the gas-phase dissociative ionization e⁻ + HfF3(NH3) → HfF2(NH3)⁺ + F + 2 e⁻
functional: ωB97M-V//ωB97X-D3(BJ)
remark: not checked against measurements
Eth (thermochemical, 0 K): 12.65 eV

aluminium nitride, C incorporated on the Al sublattice, in the q = +1 charge state
functional: r²SCAN
C off-centering distance d_off: 0.02 Å

pristine Ru(0001), reaction Ru(cymene)(chd) → Ru(cymene)* + chd* (Ru(cymene)(chd) = (1,3-cyclohexadiene)(p-cymene)ruthenium) at a full inhibitor layer of (dimethylamino)trimethylsilane (bound by SiMe3(NMe2) → SiC5H14N* + ½ H2; 1.9 per nm²), less one molecule per cell,, lateral cell area 1.57 nm², under 10 Pa of gas
functional: transition-state theory on r²SCAN+rVV10
remark: not checked against measurements; a spectator ligand has slipped on or left its metal; an unconfirmed saddle; the product can fall back, so it assumes a further step that takes 1 s; with estimated vibrations
log10(r_net / s⁻¹) per site at 150 °C, competing reactions neglected: -6.3
log10(r_net / s⁻¹) per site at 250 °C, competing reactions neglected: -4.2
log10(r_net / s⁻¹) per site at 350 °C, competing reactions neglected: -3.4

free-standing hexagonal BN monolayer with one N atom replaced by Y
functional: dielectric-dependent range-separated hybrid r²SCAN
remark: the conduction band edge is a weakly bound state; such values missed their lab check
double donor level (2+/1+) below Ec: 7.00 eV

α-quartz silicon(IV) oxide in P3₂21, native Si interstitial, total magnetization (μB): 0 for q = +2, 1 for q = +1, metastable minimum for q = +1
functional: HISS
remark: one vibration describes it poorly; such values missed their lab check
Huang–Rhys factor S for relaxation in charge state +2 from the geometry of charge state +1: 54
ħω_eff, charge state q = +2, along the +2/+1 configuration coordinate: 21 meV
Huang–Rhys factor S for relaxation in charge state +1 from the geometry of charge state +2: 100
ħω_eff, charge state q = +1, along the +2/+1 configuration coordinate: 17 meV
photoluminescence linewidth at 0 K for recombination of a conduction-band electron with the defect in charge state +2: 0.55 eV
PL band width W(0 K) for hole capture by the +1 state: 0.50 eV

the gas-phase dissociation EtCpH → C5H5 (SMILES [C]1=CC=CC1) + C2H5, parent molecule: 1-ethylcyclopentadiene
functional: r²SCAN-D4//ωB97X-D3(BJ)
remark: not checked against measurements
energy required to break the bond at T = 0 K: 4.16 eV

isolated neutral Y–Ru diatomic system, lowest-energy state found, with respect to the isolated atoms
functional: scalar-relativistic LDA
remark: not checked against measurements
pair interaction energy at an interatomic distance of 0.7 Å: 832.5 eV
pair interaction energy at an interatomic distance of 0.8 Å: 503.8 eV
pair interaction energy at an interatomic distance of 0.9 Å: 300.2 eV
pair interaction energy at an interatomic distance of 1 Å: 177.8 eV
pair interaction energy at an interatomic distance of 1.1 Å: 105.1 eV
pair interaction energy at an interatomic distance of 1.2 Å: 61.18 eV

Ga₂O₃ with an amorphous structure, Ga atom (bonded to 4 O at 1.79 to 1.88 Å), defect-free quenched configuration #1
functional: r²SCAN
remark: such values missed their lab check; a learned potential made the glass
⁷¹Ga C_Q: -13.5 MHz
η (EFG): 0.58

one Ir atom on free-standing pristine graphene
functional: r²SCAN+rVV10
remark: this method missed its lab check
E_ads at the most favorable site, referenced to the isolated atom, positive for binding: 1.19 eV
transition-state energy for penetration relative to the free atom: 5.80 eV
E_f at the lowest-energy site (μ_Ir = bulk Ir): 6.39 eV
relative energy of the pass-through transition state (zero: Ir atom in its bulk): 13.38 eV

electron-induced heterolytic dissociation Mo(CF₃)F₅ → MoF₅⁻ + CF₃⁺ in the gas phase
functional: B2GP-PLYP-D3(BJ)//ωB97X-D3(BJ)
remark: not checked against measurements
Eth (thermochemical, 0 K): 6.73 eV

underdense amorphous InGaZnO₄ of density 5.24 g/cm³, 24 Ga atoms, defect-free quenched configuration #5
functional: LAK on r²SCAN geometries
remark: such values missed their lab check; a learned potential made the glass
mean absolute ⁷¹Ga quadrupolar coupling constant C_Q over all sites: 14.8 MHz
mean abs(C_Q) of ⁷¹Ga (23 sites, Ga–O CN = 4): 14.9 MHz

aqueous cleavage of the Ti-O bond of Ti(OH)3-OSi(OH)3 (a cluster model of a silicate of Ti) by acid hydrolysis with H3O⁺, 3 additional explicit water molecules, 1 M etchant, hydrolysis
functional: PBE0-D3(BJ)/SMD//B3LYP-D4
remark: this method missed its lab check; the metal has fewer neighbors than in many solids, so may react far more easily than its film; the metal may hold too few waters; ωB97M-V's barriers on metals are below measured ones; forms with a further bridge, which can be much lower, were left out
ΔG‡(25 °C, largest rise from reactants or any earlier minimum): 39.4 kJ mol⁻¹
log₁₀(k_TST/s⁻¹) per bond (25 °C, [etchant] = 1 M): 5.9

amorphous In-Ga-Zn oxide (In:Ga:Zn = 1:3:2), Ga atom (bonded to 4 O; 3.49 Å from the defect) at an O vacancy (charge 0; the missing O was bonded to 3 Ga; nearest metals Ga at 1.4 Å, Ga at 1.6 Å, Ga at 3.3 Å, Zn at 3.3 Å and Zn at 3.3 Å)
functional: LAK on r²SCAN geometries
remark: such values missed their lab check; a learned potential made the glass
⁷¹Ga C_Q: -12.3 MHz

ScAl7N8 in Cm, Mo on Sc's site, an ordered alloy
functional: DD-RSH-CAM
zero-phonon line (ZPL) for electron capture at q = +2: 3.74 eV
Franck-Condon shift dFC for capture of an electron by a center of charge +2: 0.79 eV
mean phonon energy of the q → q − 1 electron-capture transition with q = +2: 98 meV
lower bound on the Huang–Rhys factor S for electron capture in charge state +2: 8.1
classical nonradiative multiphonon (NMP) barrier for electron capture in charge state +2: 2.73 eV
emission maximum assuming radiative electron capture by a center of charge +2: 2.94 eV

antimony-doped silicon (Fd-3m) with a substitutional dopant concentration of 3.9×10²⁰ cm⁻³ (0.781 at.%), periodic dopants in the neutral charge state, lattice vectors of the r2SCAN-relaxed undoped host, spin-orbit effects omitted
functional: r²SCAN
remark: not checked against measurements
EF − EC (undoped host with the same number of electrons in jellium): 0.163 eV

gaseous MgH(OMe), name: hydrido(methoxo)magnesium
functional: B2GP-PLYP-D3(BJ)//ωB97X-D3(BJ)
remark: not checked against measurements
ionisation energy (vertical): 9.71 eV
adiabatic ionization potential: 9.22 eV
adiabatic electron affinity EA_ad: 0.14 eV
VDE of the anion: 0.73 eV

H_i in a-In-Ga-O (In:Ga = 1:1), model 5 (180 atoms/cell)
functional: HISS + transition-state theory with r²SCAN prefactors
remark: a learned potential made the glass; the activation energy is too high, to judge by measurements; the highest saddle's energy is only estimated
Arrhenius Ea of defect diffusivity D, charge +1, 100–400 °C: 1.52 eV
lg(D0 / cm² s⁻¹), charge state +1, Arrhenius fit over 100–400 °C: -0.4

amorphous Al₂O₃ surface with an F coverage of 7.2 nm⁻², reaction AlI2* + F* + SiI4(g) → AlI3* + SiFI3(g) at a top Al atom (originally bonded to 2 O and 2 F), 1.11 nm² surface cell
functional: r²SCAN+rVV10
remark: not checked against measurements; a state may be metastable; one patch of a glass that a learned potential made; the surface is metastable, as it has a lower form
ligand uptake energy (negative = exothermic): 0.83 eV

HfZrO4 in Pc, Ti on Hf's site, polar orthorhombic phase, Hf and Zr in alternate (001) planes, charge +1, spin 1/2, about C1 symmetry, nucleus: Ti with 7 O at 1.89 to 2.30 Å, part of the defect, 2.14 Å from the atom with the most spin
functional: r²SCAN on HSE06 geometries
remark: transition-metal guests' couplings missed their lab check; a lower, rearranged state exists; the orbital term is left out, and may be large; in a test radical the isotropic part was over 25% off the all-electron value
axial component of the ⁴⁷Ti hyperfine tensor, (A∥ − a_iso)/2: -0.20 MHz

β-Si3N4(0001) with 6.0 NH2 and 6.0 NH per nm², then modified (NH2 replaced by Cl: 0.7 per nm²), recoil ejection of Cl from the surface, momentum imparted along the outward normal to Cl lying 0.48 Å below the uppermost atom and held to the surface by 1 Cl-Si bond, 1.50 nm² surface cell at 0 K
functional: HSE06 on r²SCAN geometries
remark: not checked against measurements
unrelaxed removal energy of neutral Cl (all atoms fixed): 4.89 eV

peroxo species hosting self-trapped holes (charge state +2) in amorphous In-Ga-Zn-O (cation composition 3:1:1), within a few Å of an O site at the valence band maximum, originally coordinated to one Zn (1.93 Å) and three In (2.15, 2.22, 2.26 Å)
functional: HISS
remark: a learned potential made the glass; not checked against measurements, and a related check on crystals missed; a single hole may be bound too weakly; one site in one model; includes a lasting rearrangement of the glass
U_eff: -1.78 eV

NiAl in Pm-3m, dissolved Cu, rich limits set by the pure elements or spontaneous vacancies, ignoring other compounds
functional: r²SCAN
remark: this method missed its lab check; this route is in doubt
activation energy for Ni-vacancy-mediated diffusion at equilibrium under Ni-rich conditions, referenced to the most stable site: 4.76 eV
Q (V_Ni mechanism, equilibrium, Al-rich, from the most stable site): 2.82 eV

Cu monomer on a monolayer of Ag strained pseudomorphically to Pt(111)
functional: RPBE
remark: not checked against measurements; the added element's arrangement is assumed
minimum activation energy for surface diffusion by hopping: 0.059 eV

gaseous NBr⁻, quartet, in loosely held pieces, anion of: nitrogen monobromide
functional: ωB97X-D3(BJ)
distance between N and Br: 2.952 Å